Simulation summary

LaAl3O6(001) surface (space group C2/c, no. 15), film thickness 8.2 Å by hybrid DFT (HSE06) -> electron affinity (EA) 2.18 eV